According to PBE0-D3(BJ), the gas-phase reaction Bi(NMe2)3 + H2O → Bi(NMe2)2(OH) + HNMe2 has a magnitude of the imaginary vibrational frequency at the first-order saddle point of 820 1/cm, a TS O-H bond distance (cleaving bond) of 1.270 Å, a TS Bi-N bond distance (cleaving bond) of 2.300 Å, a dTS(N-H), forming bond of 1.215 Å and a dTS(Bi-O), forming bond of 2.591 Å.
At the r2SCAN with semicore states level, an O atom (bonded to 2 In and 2 Zn at 2.00 to 2.24 Å) in InGaZnO4 quenched into the amorphous state at 3 K ps⁻¹ (pristine, quenched model 4) (remark: such values missed their lab check; a learned potential made the glass) shows a NQCC C_Q for ¹⁷O of -1.95 MHz.
At the DFT (r2SCAN) level, planar-constrained hexagonal h-AlN with 4.17% of the cations replaced by Ca and 4.17% by Si (zero external stress, random alloy modelled by one Al44Ca2Si2N48 SQS) (remark: not checked against measurements) shows an a-axis length of 3.314 Å and a c-axis length of 4.172 Å.
According to RPBE//r2SCAN+rVV10, the reaction H(g) + H* → H2(g) (abstraction by a radical) at a surface Si atom on Si0.75Ge0.25(001)-2×1 with H surface coverage, in-plane lattice constant fixed to that of Si (ε = −1.0%) (A = 2.36 nm² per surface cell) (remark: not checked against measurements; one random arrangement of the alloy) has an E_rxn (separated products vs. separated reactants) of -1.22 eV, an energy of the adsorbed products relative to the separated reactants, before desorption of -1.21 eV and a desorption energy of the volatile product of -0.01 eV.
At the ωB97X-D3(BJ) level, gaseous YOBr⁺ (doublet, cation of: bromooxoyttrium) shows a distance between Y and O of 1.996 Å, a distance between Y and Br of 2.476 Å and a θ_Br-Y-O of 109 deg.
According to rev-vdW-DF2, the decomposition of adsorbed SiIN(C(CH3)(NCH3))(CH3) to adsorbed N,N'-dimethylacetamidinate and adsorbed SiI over the Ru/Si-terminated (110) surface of RuSi in the CsCl structure (Me-amd: N,N'-dimethylacetamidinate) (remark: this method missed its lab check; the saddle has no imaginary mode on a rigid slab) has an energy barrier for the surface reaction from the adsorbed initial state of 0.45 eV.
At the DFT (r2SCAN) level, fcc Ir Σ9 (221)[1-10] symmetrical tilt grain boundary with F impurity (solute concentration at the boundary of 1 atom/0.89 nm²) (remark: not checked against measurements) shows a solute energy at the fracture surface, left in place after cleavage, relative to substitutional solution in bulk Ir (negative = segregates) of -3.73 eV.
At the ωB97M-V//ωB97X-D3(BJ) level, gaseous Sc(NH2)3 (name: triamidoscandium) shows a N 2p character of the orbital vacated on vertical ionization of 98 % and a hole-orbital RMS radius (vertical ionisation) of 2.2 Å.
According to r2SCAN+rVV10, a free-standing (100) film of 8 cation layers cut from tetragonal (P42/nmc) ZrO2 (indexed on a 3.6 × 3.6 × 5.2 Å cell, at -3% biaxial strain, bare) (remark: not checked against measurements; the film left that phase as it relaxed, and what it became depends on the search) has an excess normal force per unit width per face along the 5.05 Å cell edge (positive in tension) of 3.86 N/m, an excess stress per surface transverse to the 5.05 Å cell edge (positive values tensile) of 14.48 N/m and a magnitude of the excess shear stress per face along the 5.05 Å cell edge of 0.02 N/m.
At the HSE06 ΔSCF on r2SCAN geometries level, an interstitial Na atom (Na_i) in α-quartz silica (charge +1, atom: Si with 4 O at 1.59 to 1.64 Å, 2.9 Å from the defect) (remark: such values missed their lab check; the frozen core may make Si's shifts 10 to 20% too large) shows a Si 2p binding energy shift with respect to the pristine bulk of 1.12 eV.
According to rev-vdW-DF2, the reaction Al(acac)(CH3)2* → Al(CH3)2* + acac* on Rh(211) (acac: acetylacetonate) (remark: this method puts whole depositions too far uphill) has a reaction energy with each species adsorbed separately of -0.15 eV.
At the harmonic transition-state theory on RPBE//rev-vdW-DF2 level, AlH(CH3)2* dissociation to Al(CH3)2* + H* over Cu-precovered (21.9 nm⁻²), Al-terminated θ-CuAl2(001) (in-plane cell area 1.46 nm²) (remark: the layer has a lower arrangement that the search missed; the barrier may be too high, as the path starts above the reactants' lowest state; the surface itself rearranges; counts from the reactant's rearranged layer; the layer is metastable) shows a log10 of the reactive sticking probability at 300 °C of -2.8.